Calculations on AgGaGe2P4 [I-42m] with r2SCAN yield a G-modulus of 47 GPa and a Young's modulus E of 118 GPa.